| formula | space group | case | method | theoretical minimum vertical band gap [eV] |
|---|---|---|---|---|
| GaAlSb2 | P-4m2 | at 2 GPa | PBEsol | 0.486 |